{"compound": "In5PAs2Sb2", "space_group": "Imm2", "system": "-1.5% biaxial strain in the (001) plane", "method": "MACE-MPA-0+D3(BJ) (machine-learned potential)", "volume [Å³/atom]": 30}
{"compound": "hexagonal ferrous telluride", "space_group": "P6_3/mmc", "system": "+1% uniaxial strain along [0001], other dimensions held", "method": "DFT (PBEsol)", "magnetic moment [μB/atom]": 0.8}
{"compound": "In2SeS", "system": "sheet, +4.8% uniaxial strain along a shortest lattice vector, other dimensions held", "method": "DFT (PBE)", "energy relative to the unstrained cell [meV/atom]": 11.08, "uniaxial stress, positive in tension [N/m]": 2.280}
{"compound": "SnTi2O6", "space_group": "C222", "method": "DFT (PBEsol)", "volume [Å³/atom]": 21}
{"compound": "Hf5NbN6", "space_group": "P-3m1", "method": "DFT (LDA)", "volume [Å³/atom]": 11}
{"compound": "Hg5S4Te", "space_group": "I-4m2", "method": "PET-OMat-S (machine-learned potential)", "bulk modulus [GPa]": 45}
{"compound": "SnAl3La2", "space_group": "Pmm2", "method": "DFT (PBEsol)", "lowest optical phonon at the zone centre (negative if imaginary) [cm⁻¹]": 61.91}
{"compound": "TiSn3S4Se4", "space_group": "C2/m", "method": "DFT (LDA)", "formation energy [eV/atom]": -0.6}